| Crystal | Space group | Method | Result |
|---|---|---|---|
| AlAg2Sr2 | C2/m | r2SCAN meta-GGA | bare intraband plasma frequency ħω_p 2.99 eV; smallest eigenvalue of the unscreened plasma frequency tensor 2.30 eV; energy of the lowest plasmon mode 8.88 eV; quasi-static Q_LSPR (−ε_1/ε_2) at 633 nm 0.74; α_s (opaque sample) 34 %; visible light transmission (VLT) through a 10 nm film 36 % |
| AlCo5Ti4 | P4/mmm | r2SCAN meta-GGA | mean Ti Bader volume 9.7 Å³; mean Co Bader volume 16.8 Å³; mean Al Bader volume 7.1 Å³ |